DFT results

Within r²SCAN+D3(BJ), CdBeZn$_2$S$_4$ (cadmium beryllium zinc sulfide) (P3m1, #156) is found to have a calculated band-gap energy of 2.4 eV.
Nb5In (P4/mmm) (+1.2% biaxial strain in the (001) plane) was studied in PET-OMat-S (machine-learned potential) (remark: without LO-TO splitting), where its top zone-centre optical mode equals 208 cm⁻¹.
Within SOGGA, Na$_2$ScO$_6$Br (R-3, #148) is found to have an electron band mass of 0.97 m_e.
Nb4ZnSiC2 (P-6m2) (on the lattice of Nb4ZnAlC2) was studied in DFT (PBEsol), where its ab-plane electron-phonon resistivity at 300 K equals 54.36 μΩ·cm, its ρ$_c$ (phonon-limited, 300 K) equals 181.1 μΩ·cm, its EPC constant λ equals 1.572 and its electronic MFP λ$_e$ (T = 300 K) equals 2.451 nm.
Within DFT-LDA, TaO$_2$ (tantalum oxide) (P-3m1, #164) (remark: without LO-TO splitting) is found to have a top zone-centre optical mode of 600 cm⁻¹.
Within r2SCAN meta-GGA, SnHf$_3$O$_8$ (tin hafnium oxide) (Immm, #71) (remark: without LO-TO splitting) is found to have a top zone-centre optical mode of 792 cm⁻¹.
Ba$_2$CuAuO$_4$ (barium copper gold oxide) (P4/mmm, #123) was studied in SevenNet-0 (machine-learned potential), where its G$_{VRH}$ equals 27.43 GPa, its Hill-averaged Young's modulus equals 72.50 GPa, its elastic stiffness c11 equals 128.2 GPa, its elastic stiffness c12 equals 45.15 GPa, its elastic stiffness c13 equals 37.39 GPa and its elastic stiffness c33 equals 114.5 GPa.
Ag$_2$HgGeS$_3$Te (Cm, #8) ((001) biaxial strain, ε = +3%) was studied in r²SCAN0 (remark: doubtful), where its calculated smallest valence-to-conduction band gap at the same k-point equals 1.692 eV.
Within HSE06 hybrid DFT, Fe$_5$Sn intermetallic (P-3m1, #164) is found to have a calculated band-gap energy of 0.0 eV.
Within SevenNet-0 (machine-learned potential), YMn2O6 (yttrium manganese oxide) (#162) is found to have a K$_0$ of 135 GPa.
Within DFT (PBEsol), Na$_2$AuCoO$_4$ (sodium gold cobalt oxide) (Cm, #8) ((100) biaxial strain, ε = +0.75%) (remark: doubtful: it relaxed to a cell whose proportions differ from the given one's by over 8%) is found to have a maximum phonon frequency at Γ (simulation cell) of 659.5 cm⁻¹, a maximum spin magnetic moment on a single atom of 1.455 μ_B, a strain energy per atom of 0.459 meV/atom and a mean in-plane stress σ$_∥$ (positive = tensile) of 0.683 GPa.
cristobalite-type BAsO4 (I-4) (-2.4% biaxial strain in the (110) plane) was studied in r2SCAN meta-GGA, where its c-axis lattice parameter equals 6.660 Å, its density ρ equals 3.723 g/cm^3, its mean distance to the closest neighbouring atom equals 1.504 Å, its min. O–1NN distance equals 1.466 Å, its longest O bond length in the first coordination shell equals 1.468 Å and its strain along the (110) plane normal equals 1.669 %. Experiment gives unstrained BAsO4 (I-4) a density of 3.64 g/cm³. Experiment gives unstrained BAsO4 (tetragonal, I-4) a = 4.467, c = 6.79 Å.
Within DFT (PBEsol), Mg3BiClI2 (Pm) is found to have a K$_0$ of 17 GPa.
Within r2SCAN meta-GGA, Al$_3$BP$_3$N (Pmm2, #25) is found to have a cell volume per atom of 16 Å³/atom.
CaZr$_2$Ni$_2$ intermetallic (I4/mmm, #139) was studied in HISS, where its near-Fermi-level density of states (DOS, window half-width ≈ 0.2 eV) equals 0.285 states/eV per atom, its G$_{VRH}$ equals 38.76 GPa, its Hill-averaged Young's modulus equals 101.8 GPa, its elastic stiffness c11 equals 169.5 GPa, its elastic stiffness c12 equals 62.92 GPa and its elastic stiffness c13 equals 72.61 GPa.
Within r2SCAN meta-GGA, Al$_4$PAs$_3$ (Amm2, #38) (pressurized to 6 GPa) (remark: without LO-TO splitting) is found to have a top zone-centre optical mode of 444 cm⁻¹.
Within DFT-LDA, PbLa$_2$SnO$_6$ (lead lanthanum tin oxide) (R3, #146) is found to have a lowest Γ-point phonon frequency excluding acoustic modes (imaginary reported as negative) of 93.95 cm⁻¹.
Al$_2$PBi (I-42d, #122) was studied in r2SCAN meta-GGA, where its K$_0$ equals 65 GPa.
Sc$_3$InN$_4$ (scandium indium nitride) (I4/mmm, #139) was studied in r²SCAN0, where its calculated smallest valence-to-conduction band gap at the same k-point equals 2.791 eV.
As$_4$Te$_4$SeS (P2/m, #10) was studied in rVV10, where its G$_{VRH}$ equals 22.37 GPa, its Hill-averaged Young's modulus equals 56.05 GPa, its isotropic Poisson ratio (VRH) equals 0.253, its longitudinal acoustic velocity (polycrystalline average) equals 3.479 km s⁻¹ and its polycrystalline transverse sound velocity equals 2.001 km s⁻¹.
BaLaIr$_2$Ge$_6$ (barium lanthanum iridium germanide) (Amm2, #38) was studied in HSE06 hybrid DFT, where its calculated band-gap energy equals 0.0 eV.
Within B1WC, InAl$_2$P$_2$Bi (Cm, #8) is found to have a calculated smallest valence-to-conduction band gap at the same k-point of 1.223 eV.
Be$_4$SO$_3$ (Amm2, #38) ((001) biaxial strain, ε = +1%) was studied in r2SCAN meta-GGA, where its strain energy per atom equals 1.880 meV/atom and its mean in-plane stress σ$_∥$ (positive = tensile) equals 3.326 GPa.
BaY$_2$O$_2$ (barium yttrium oxide) (I4/mmm, #139) was studied in BLYP, where its calculated band-gap energy equals 0.0 eV.